Calculations on a Re_Ta center in TaTe4 in #15 (substituted fraction x = 1/6) with HSE06 hybrid DFT (remark: doubtful: it includes the strain energy of another functional's geometry) yield an energy of substitution of 2.02 eV.
With AM05, we obtain for Cs substituting for Ba (site 1 of 2) in BaTiO3 in C2221 (1 in 6) (remark: doubtful: it includes the strain energy of another functional's geometry) an energy of substitution of 5.22 eV.